First-principles data

Crystal & Symmetry & Case & Functional & Result & measured \\
\hline
AuNCO & R-3 & under 4 GPa & DFT-r2SCAN & lattice constant a 15.62 Å; lattice constant c 5.334 Å; density 6.340 g/cm³; mean distance to the nearest neighbour 1.405 Å; mean distance from the Au site to its 2 nearest neighbours 2.058 Å & - \\
SrHOBr & P63mc & - & DFT-HSE06 & lattice constant a 4.199 Å; lattice constant c 10.67 Å; density 3.762 g/cm³; mean distance to the nearest neighbour 1.846 Å & - \\
CdBe3S3Se & Pmm2 & +1.5% uniaxial deformation along [100] & DFT-HSE06 & lattice constant a 3.666 Å; lattice constant b 3.611 Å; lattice constant c 10.59 Å; density 3.727 g/cm³; mean distance to the nearest neighbour 2.197 Å; shortest distance from Cd to its first shell of neighbours 2.504 Å & - \\
hexagonal MoP & - & - & DFT-r2SCAN & lattice constant a 3.237 Å; lattice constant c 3.182 Å; density 7.301 g/cm³; mean distance to the nearest neighbour 2.454 Å; mean distance from Mo to its 6 nearest neighbours 2.454 Å & a = 3.23, c = 3.2 Å (WC type), density = 7.34 g/cm³ (hexagonal, 298 K) \\